Calculated properties

monoclinic MnPSe4 [C2/m], 2D form, 1 layer by rVV10 -> cleavage energy E_cl 0.42 J/m2
trigonal Sr3Ti2AlO9 [P-3m1] by HSE06 -> density of states within about 0.4 eV of the Fermi energy 0.306 states/eV per atom
tetragonal CaRuB [P4/nmm], neutral V_Ru center, 24-atom cell by r2SCAN -> average nearest-neighbor outward relaxation at the defect site 0.098 Å, max. displacement of host atoms 0.179 Å
L12 Pt3Ag [Pm-3m], Pb_Ag center, 1 in 8 by r2SCAN -> density of states within about 0.4 eV of the Fermi energy 0.821 states/eV per atom
triclinic SrUSe2O8 [P-1], neutral V_O center (site 8 of 8), 24-atom cell, from the pure elements by r2SCAN -> E_f 2.69 eV
orthorhombic CoNi3In12 [Amm2] by PBEsol -> theoretical E_gap 0.00 eV
cubic Pd6BBi2 [Fm-3m] by vdW-DF (remark: doubtful) -> density of states within about 0.2 eV of the Fermi energy 0.432 states/eV per atom
tetragonal CrNi5 (110) surface [P4/mmm], 8.6 Å film by r²SCAN+rVV10 -> density of states within about 0.2 eV of the Fermi energy 1.214 states/eV per atom, DOS spin polarization near E_F -33.16 %, maximum local spin moment 3.606 Bohr magnetons